Simulation summary

| Compound | Symmetry | System | Functional | Remark | Result |
|---|---|---|---|---|---|
| CaZnSn | P63mc | (10-10) surface, 4.0 Å film | hybrid DFT (HSE06) | - | density of states within about 0.2 eV of the Fermi energy 0.244 states/eV per atom |
| ordered Ga0.5Al0.5As0.25Sb0.75 | No. 6 | neutral Sb-on-As antisite defect (SbAs) (next to 1 Al and 3 Ga), 32-atom cell, from the pure elements | DFT (PBEsol) | - | formation enthalpy 0.34 eV |
| intermetallic TiPdZnAl | No. 216 | (1 1 0) face, 6.5 Å film | DFT (r2SCAN) | - | electron work function 4.47 eV |
| titanium gallium aluminum arsenide TiGa13Al2As16 | No. 146 | - | DFT-LDA | - | largest single-site spin moment (m_max) 0.567 μ_B |
| Np2Ni2In | P4/mbm | (100) surface, 3.5 Å film | DFT (PBEsol) | not the ground state | density of states within about 0.2 eV of the Fermi energy 3.616 states/eV per atom; spin polarization near the Fermi level 84.43 % |
| lithium lanthanum rhenium oxide LiLa2ReO6 | No. 14 | (0 1 0) face, 5.7 Å film | DFT (r2SCAN) | - | average distance from each atom to its closest neighbor 1.900 Å; vertical distance between the film's topmost and bottommost nuclei 6.258 Å; shortest interatomic distance d_min 1.757 Å |
| titanium bromide TiBr2 | No. 12 | two-dimensional crystal, 3 layers | CHGNet 0.3.0+D3(BJ) (machine-learned potential) | - | cleaving energy 0.38 J m⁻² |
| powellite (CaMoO4) | - | substitutional Fe on the Ca site (FeCa), 1 in 4 | DFT (r2SCAN) | - | total spin moment per cell 4 μ_B; largest single-site spin moment (m_max) 3.674 μ_B |
| V2SiO5 | No. 141 | substitutional Zr on the vanadium site (Zr_V), 1 in 8 | r2SCAN+D3(BJ)-ATM | - | total spin moment per cell 15 μ_B; largest single-site spin moment (m_max) 1.841 μ_B |
| Sc5As4Se | No. 71 | (0 1 0) face, 5.4 Å film | hybrid DFT (HSE06) | - | density of states within about 0.2 eV of the Fermi energy 0.302 states/eV per atom |
| iron cobalt rhodium arsenide FeCo3Rh4As8 | No. 8 | - | DFT (r2SCAN) | - | ΔE_f -0.30 eV/atom |
| lanthanum uranium arsenide La3UAs4 | No. 221 | - | r2SCAN+SOC | doubtful: the cells may be in different spin or electronic states, so their differences needn't come from the stated change | magnetization M 0.31 μB per atom |
| Mn2AlB2 MAB phase | No. 65 | substitutional Ge on the Al site (GeAl), 1 in 5 | DFT (r2SCAN) | doubtful: the cells may be in different spin or electronic states, so their differences needn't come from the stated change | spin polarization near the Fermi level 30.25 %; total spin moment per cell 4.973 μ_B; largest single-site spin moment (m_max) 0.864 μ_B |
| La2Zn2CdGa2 | C2/m | - | HSE12 | - | density of states within about 0.4 eV of the Fermi energy 0.414 states/eV per atom; E_mix (ref. La2Zn3Ga2 and La2Cd3Ga2, both C2/m) -25.16 meV/atom |
| Mg2Ni3In | P63/mmc | (10-10) surface, 8.8 Å film | DFT (r2SCAN) | - | average distance from each atom to its closest neighbor 2.494 Å; vertical distance between the film's topmost and bottommost nuclei 7.378 Å; shortest interatomic distance d_min 2.201 Å |
| Hf5ZrC3N3 | No. 38 | neutral vacancy on the C sublattice (VC) (next to 6 Hf), 24-atom cell | DFT (r2SCAN) | - | average displacement of first-nearest-neighbor atoms away from the defect site 0.068 Å; largest host-atom relaxation distance 0.085 Å |